Computed values

With PBEsol on HSE06 geometries, we obtain for In on Ga's site next to Li on Ga's site in wurtzite GaN [P63mc] (charge 0, spin 1, about C1 symmetry, nucleus: Ga with 4 N at 1.92 to 1.94 Å, 1.94 Å from the atom with the most spin) an e²qQ/h for ⁶⁹Ga of 9.79 MHz and a spin density integrated over the atom's Voronoi cell of -0.001 electrons.

With hybrid DFT (HSE06), we obtain for Ge incorporated on the Ga sublattice adjacent to Be incorporated on the Ga sublattice in monoclinic gallium oxide (charge +1, spin 1/2, on the Ga site with 4 O at a mean 1.84 Å and the Ga site with 4 O at a mean 1.84 Å, about C1 symmetry, nucleus: Ga with 4 O at 1.84 to 1.87 Å, 3.35 Å from the atom with the most spin) an e²qQ/h for ⁶⁹Ga of 22.0 MHz, an electric field gradient asymmetry parameter of 0.20 and a spin density integrated over the atom's Voronoi cell of 0.000 electrons.